r2SCAN+rVV10 gives the etch step (*N)2(*NH)Si(SH) + HF(g) → (*N)2(*NH)SiF + H2S(g) (HF replacing SH) on β-Si3N4(0001) (NH2: 6.0 nm⁻², NH: 6.0 nm⁻²) (simulation box with 1.50 nm² in-plane area) a zero-point correction to the activation barrier (from the adsorbed state) of -0.02 eV, a zero-point correction to the transition-state energy (relative to the separated reactants) of 0.04 eV, a zero-point correction to the adsorption energy before reaction of 0.06 eV and a zero-point correction to the reaction energy (from the separated reactants to the separated products) of -0.03 eV.